DFT results

## ZB AlN containing 4.17% gallium and 4.17% gadolinium (cation basis), stress-free, one quasi-random Al44Ga2Gd2N48 cell
r2SCAN+rVV10 results
remark: not checked against measurements
lattice constant a: 4.410 Å

## amorphous InGaO_x (In/Ga = 2/1), In atom (bonded to 6 O; to 5 O without the defect; 2.58 Å from the defect) at interstitial H (charge +1; as a hydroxyl; nearest metals In at 2.6 Å, In at 2.6 Å, In at 2.8 Å, Ga at 2.8 Å and Ga at 3.0 Å)
HSE06 on r2SCAN geometries results
remark: such values missed their lab check, which had only other elements; a learned potential made the glass
quadrupole coupling C_Q of ¹¹⁵In: -308 MHz

## zinc-blende GaP in F-43m, tin on the phosphorus site (Sn_P), charge -1
PBEsol (partly with r2SCAN force constants) + T-matrix results
remark: not checked against measurements; the defect's scattering is probably a little low; a charged defect's resonance can depend on the cell's size
lowest resonant phonon-scattering frequency (sharp or broad, from the scattering phase shifts): 2.0 THz

## isolated Pt adatom at the B-type step (triangular microfacet) on Hf(0001)
r2SCAN+rVV10 results
remark: this method missed its lab check on metal adatoms; the slab's magnetism may be an artefact
adsorption energy at the step's foot, from the free atom (negative if bound): -8.297 eV

## monoclinic ZrO2, magnesium-niobium pair (Mg_Zr–Nb_Zr), charge -2, spin 1/2, about C1 symmetry, nucleus: O with 1 Nb at 2.01 Å and 2 Zr at 2.09 to 2.14 Å, 2.01 Å from the atom with the most spin
r2SCAN on HSE06 geometries results
remark: the sign means little, as η is near 1
quadrupole coupling eQVzz/h of ¹⁷O: -1.32 MHz

## α-AlF3(01-12) at its fivefold site, reaction Al* + 3 F* + 2 H2O(g) → Al vacancy + AlF(OH)2(g) + 2 HF(g) at a top Al atom (originally bonded to 5 F), 1.92 nm² cell
ωB97M-V//r2SCAN+rVV10 results
remark: r2SCAN+rVV10 missed its lab check on which materials etch
overall reaction energy per atom removed: 6.37 eV

## amorphous phase of In-Ga-Zn-O with 1:3:6 cation stoichiometry, Zn atom (bonded to 5 O; 3.82 Å from the defect) at interstitial H (charge +1; as a hydroxyl; nearest metals Ga at 2.4 Å, Zn at 2.6 Å, Zn at 2.6 Å, Ga at 2.8 Å and Zn at 3.1 Å)
HSE06 on r2SCAN geometries results
remark: such values missed their lab check; a learned potential made the glass
quadrupole coupling C_Q of ⁶⁷Zn: -28.2 MHz

## B diffusion along the Σ11 (113)[1-10] symmetric tilt grain boundary in fcc Ir
RPBE results
remark: the same calculation in r2SCAN missed its lab check
segregation energy from its most stable site in bulk Ir (negative if bound): -1.04 eV

## HfO2 in Pca2_1, aluminum-tantalum pair (Al_Hf–Ta_Hf), charge -1, spin 1/2, about C1 symmetry, nucleus: Ta with 7 O at 1.97 to 2.33 Å, part of the defect and with the most spin
DD-PBE0 on HSE06 geometries results
remark: transition-metal guests' couplings missed their lab check; the electron may be partly the host's own; the orbital term is left out, and may be large; the isotropic part lacks core polarization
axial ¹⁸¹Ta hyperfine coupling b (A∥ = a + 2b): -78.5 MHz

## bare Co(0001) surface, Zr atom (bonded to 4 Cl, and to 3 Co of the surface) of intact adsorbed ZrCl4, coverage 1.19 per nm²
r2SCAN+rVV10 results
shortest bond length Zr-Cl: 2.49 Å
longest bond length Zr-Cl: 2.61 Å
shortest bond length Zr-Co (to the surface): 2.28 Å
longest bond length Zr-Co (to the surface): 3.14 Å
height above the adsorbate-free surface's top heavy atom: 2.1 Å

## Si-terminated HfSi(210) (lattice constants b < c < a) with adsorbed SiIOCH3
rev-vdW-DF2 results
net Bader charge on the adsorbate: -0.64 e
work function change on adsorption (one adsorbate per 1.07 nm²): -0.37 eV
highest harmonic wavenumber of the adsorbate: 3032 cm-1

## NiSi in Pnma, As-N pair (As on Si's site and N off-centre on a vacant Ni site), MnP type structure, 96-site supercell
r2SCAN results
remark: not checked against measurements; may include binding to the vacancy beside N; the interaction reaches far, so further shells and periodic images may matter
binding energy (of the most stable configuration found, positive if they attract): 0.264 eV

## InP in F-43m, Be_In substitutional defect in the In core of a 60° full dislocation, Burgers vector 1/2⟨110⟩, line along ⟨110⟩, glide plane (111), core structure: glide set, with a 5/7 ring and a single period, one defect per 16.7 Å of line
r2SCAN results
distance from Be to its nearest atom (at the core, charge -1): 2.18 Å
Löwdin charge of Be (at the core, charge -1): 1.39 e
distance of its best site from the core's centre (charge -1): 4.6 Å
excess Voronoi volume of its best site in the clean core (charge -1): -5.5 %

## ordered Hf0.5Zr0.5O2 in Pc, carbon-hydrogen pair (C_O–H_i), on the O site with 2 Hf + 2 Zr neighbours at a mean 2.19 Å, net spin 1 μB at charge 0 and 0 μB at charge -1, in a metastable form at charge 0
r2SCAN results
remark: one charge is never the lowest (negative U); such values missed their lab check
emission width at 0 K (electron capture at charge 0): 0.50 eV

## Mg_Ti defect 3.1 Å beneath the Si/Ti-terminated (210) surface of TiSi, axes b < c < a
RPBE on rescaled rev-vdW-DF2 geometries results
remark: the same calculation in rev-vdW-DF2 missed its lab check on pure metals
substitution energy (Mg taken from solid Mg, Ti returned to solid Ti): 2.09 eV
segregation energy (from the like site 5.1 Å deep, negative if this site is favored): -0.17 eV

## amorphous GaZnO_x (Ga/Zn = 2/1), Ga atom (bonded to 4 O at 1.80 to 1.91 Å), defect-free, quenched sample 4
r2SCAN with semicore states results
remark: such values missed their lab check; a learned potential made the glass
quadrupole coupling C_Q of ⁷¹Ga: 18.6 MHz